At the DD-RSH-CAM level, Na on W's site in 2H-WS2 (P63/mmc) (remark: a charge may not be stable) shows a charge-state transition level (2−/3−) referenced to the VBM of 1.62 eV and a charge-state transition level (2−/3−) under the CBM of 0.00 eV.
According to r²SCAN, interstitial O next to interstitial O in zinc-blende SiGe (F-43m) (an ordered alloy, charge 0, Cs symmetry, atom: the other of the defect's two O, with 1 Si and 1 Ge as neighbours) has a maximum eigenvalue of the atom's 3×3 on-site Hessian block (all other atoms frozen) of 39.9 eV/Å², an on-site force constant along the intermediate principal axis (all other atoms fixed) of 12.5 eV/Å² and a minimum principal value of the onsite force-constant tensor Φii (all other atoms clamped) of 1.75 eV/Å².